First-principles data

* AuAgCuIn(112̄0) slab in P3m1, #156, 6.0 Å thick layer: DFT-r2SCAN surface energy 0.68 J m⁻²
* Cs₂PbF₆(101̄0) slab in P3̄m1, #164, 11.1 Å thick layer: mBEEF electron affinity 3.38 eV
* Ca4Cu6AlInSn8 in I-42m: PET-OMat-S (machine-learned potential) largest normal-mode wavenumber at the simulation cell's Brillouin-zone center 274.8 1/cm, E_mix (ref. Ca₂Cu₃AlSn₄ and Ca₂Cu₃InSn₄, both P4̄m2) -1.184 meV/atom
* CrIr3 in Pm-3m: MACE-MPA-0 (machine-learned potential) speed of sound (longitudinal, polycrystalline) 5.913 km/s, transverse acoustic velocity v_T in polycrystalline form 3.521 km/s, Debye temperature from elastic constants 481.4 K
* LiTlZnSe₂(110) slab in C2/m, #12, 11.6 Å thick layer: SG4 VBM depth below vacuum 5.08 eV
* VPd₅ in Cmmm, #65: DFT-HSE06 (remark: doubtful: it includes the strain energy of another functional's geometry) E_f -0.38 eV atom⁻¹
* V₂GaC in P6₃/mmc, #194, substitutional Zr on the Ga site (Zr_Ga), 1 out of 8: r2SCAN+SOC N(E) within ~0.4 eV of E_F 0.576 states/eV per atom
* Rb2NaCrF6 in Fm-3m: PBEsol+DMFT largest paramagnetic-state d-shell local moment at long times 2.930 μB, largest equal-time local magnetic moment of any d shell 3.013 μB